Simulation summary

At the r²SCAN+rVV10 level, orthorhombic HfI₂Cl₂ in Cmmm shows a theoretical direct band gap of 0.67 eV.
At the HSE06 hybrid DFT level, monoclinic HgCu₂GeTe₂Se₂ in C2 shows a theoretical direct band gap of 0.42 eV.
At the HSE06 hybrid DFT level, CdIn2GeN4 in I-42m shows a theoretical direct band gap of 1.19 eV, a density ρ of 6.87 g/cm3 and a formation energy with respect to competing phases of 82 meV atom⁻¹.
According to HSE06 hybrid DFT, PtSbAs in Pca21 has a theoretical direct band gap of 0.81 eV and a bandgap calculated with spin–orbit coupling (SOC) of 0.38 eV.